bare TiC(100), etch step CF4(g) → CF3 (near the surface, with no covalent bond to it) + F (on 1 Ti) (CF4 breaking its C-F bond), 1.21 nm² cell by r²SCAN+rVV10 → net Bader charge on the reacting Ti atom at the saddle point 1.91 e, net Bader charge on the reacting C atom at the saddle point 2.19 e, net Bader charge on the reacting F atom at the saddle point -0.66 e
In vacancy near the interface of HfO2 on an In-terminated InAs(001) surface, 1.0 Å into the InAs from interface 2, the lower cation-terminated (001) face of InAs against HfO2, at a site bonded to 2 As + 2 O, Fermi level at the VBM of InAs, against tetragonal In by HISS (remark: one site in one model; includes a wider rearrangement of the stack; a hybrid's energy for a metal is a doubtful reference; not checked against measurements) → defect formation energy in charge state -2 5.13 eV, defect formation energy in charge state -3 5.96 eV
SiH2Cl2* → SiHCl2* + H* on Br-precovered, Si-terminated TaSi2(10-12) (7.9 Br/nm²), slab cell with a surface area of 1.53 nm² by rev-vdW-DF2 (remark: this method missed its lab check on clean surfaces' barriers; the surface itself rearranges; an adsorbed state may be short-lived; it may split as it lands; the layer has a lower arrangement that the search missed; the layer rearranges into a higher form than its reference, and a lower one may exist; may include a further rebuilding of the surface; the barrier may be far too high, as the top wasn't joined to the reactant; no saddle, as the path falls straight to the products) → activation energy along the proposed path, from the adsorbed reactant 1.54 eV
Mo replacing Al near the interface of an amorphous Al2O3 layer on amorphous InGaZnO4, layer: amorphous Al2O3, distance from interface 2: 0.6 Å, bonded atoms: 4 O by DFT-HSE06 (remark: one site in one model) → integrated spin density in charge state +1 2 μ_B, distance from the Mo atom to its nearest bonded neighbor, O, in the +1 charge state 1.837 Å, q_IAO(Mo), charge state +1 1.59 e, largest Hirshfeld atomic magnetic moment, on Mo, in charge state +1 1.54 μ_B
the reaction HCOOH* → COOH* + H* on Mo(321) precovered with 2.7 CH2CHCH2 per nm², 1.11 nm² cell by harmonic transition-state theory on rev-vdW-DF2 (remark: this method missed its lab check on clean surfaces' barriers; the barrier may be too high, as the path starts above the reactants' lowest state; any barrier to entering the layer is left out) → common logarithm of the reaction probability per surface collision from the gas phase at 300 °C, layer blocking not included 0.0
S-covered Ge(100) at 0.8 S atoms/nm², starting from the clean p(2×2) buckled-dimer surface, reaction 1/2 S2(g) → S(surface), 1.28 nm² slab cell by r²SCAN+rVV10 (remark: this method missed its lab check on metals) → avg. reaction energy, zero to current coverage -1.64 eV
reaction Al(N(CH3)2)* → Al* + N(CH3)2* on Al/Cu-terminated η2-CuAl(001) (axes b < c < a) by harmonic transition-state theory on rev-vdW-DF2 (remark: this method missed its lab check on barriers) → log10(k1/s⁻¹), forward step, T = 200 °C 4.6, log10(k1/s⁻¹), forward step, T = 300 °C 6.2, log10(k1/s⁻¹), forward step, T = 400 °C 7.4, log10 kb (s⁻¹ per site, unit coverages) at 300 °C 8.1
CoSi in P2_13, cubic, H at a vacancy trap on the Si sublattice by r²SCAN+rVV10 on rescaled r²SCAN geometries (remark: not checked against measurements) → log10 of the vacancy concentration per host atom required to trap 50% of the H at 100 °C -19.7, log10 of the vacancy concentration per host atom required to trap 50% of the H at 400 °C -11.1, log10 of the vacancy concentration per host atom required to trap 50% of the H at 800 °C -7.1